Simulation summary

| Formula | Symmetry | Case | Functional | Result |
|---|---|---|---|---|
| Ga4Al4P7As | R3m | - | PBEsol | calculated width of the largest electronic gap close to EF 0.995 eV; calculated HOMO-LUMO gap 0.995 eV |
| Ga2Al3O8 (110) | C2/m | 14.5 Å thick film | r2SCAN+rVV10 | surface energy 2.11 J/m2 |
| LaSbO4 | C2/c | Sr_La, 1 out of 8 | r2SCAN | total spin magnetic moment of the cell 1 μ_B; max. atomic spin moment ms 0.152 μ_B |
| SrCaCd2P3 | Cm | - | r2SCAN | volume 23.5 Å^3/atom |